First-principles data

Formula & System & Functional & Remark & Result \\
\hline
zinc blende AlN co-doped with 6.25% Mg and 2.08% W on the cation sites & stress-free, Al44Mg3WN48 SQS supercell, one configuration & r2SCAN+rVV10 & - & volume per cation site 21.21 Å³ \\
layered hexagonal (held flat) ZnO with Na on 25% of the cation sites and Al on 25% of the cation sites & stress-free, one quasi-random Zn24Na12Al12O48 cell & r2SCAN+rVV10 & - & volume per cation site 22.48 Å³; c/a ratio 1.229 \\
polar orthorhombic Hf0.5Zr0.5O2 (space group 29) with cation-site Ga at 12.5% and compensating O vacancies on 3.12% of the O sublattice & Hf14Zr14Ga4O62 SQS supercell, one configuration, matched to the polar phase's (111) plane at +2% biaxial strain, own lowest-energy orientation & r2SCAN+rVV10 & the best-oriented polar phase is strongly distorted & volume per cation site 33.98 Å³; mean in-plane stress (positive if tensile) 4.7 GPa \\
polar orthorhombic Hf0.5Zr0.5O2 (space group 29) with cation-site Gd at 12.5% and compensating O vacancies on 3.12% of the O sublattice & Hf14Zr14Gd4O62 SQS supercell, one configuration, matched to the polar phase's (001) plane at -2% biaxial strain, own lowest-energy orientation & r2SCAN+rVV10 & - & volume per cation site 34.15 Å³; mean in-plane stress (positive if tensile) -2.7 GPa \\
anion-doped polar o-ZrO2 with 3.12% of the anion sites occupied by N and 1.56% of the O sites vacant as charge compensation & (001) film at -2% biaxial strain, Zr32O61N2 cell, lowest unconstrained path found for polarization reversal in 32 formula units & r2SCAN+rVV10 & - & volume per cation site (at the transition state) 33.07 Å³; calculated band gap (at the transition state) 3.9 eV \\
polar orthorhombic Hf0.5Zr0.5O2 (space group Pca2_1) with 3.12% of the cations replaced by Mg and 6.25% by Ta & stress-free, Zr15Hf14Ta2MgO64 SQS supercell, one configuration & r2SCAN+rVV10 & - & volume per cation site 33.28 Å³; mean polar displacement of the anions from their fluorite sites 0.283 Å \\
polar orthorhombic (Pca21) Hf0.5Zr0.5O2 with uncompensated vacancies on 1.56% of the O sites & (111) film at 0% biaxial strain, one quasi-random Hf16Zr16O63 cell, uniform polarization reversal with oxygen crossing the cation planes, through Pbcm & r2SCAN+rVV10 & - & volume per cation site (at the transition state) 32.77 Å³; calculated band gap (at the transition state) 2.2 eV \\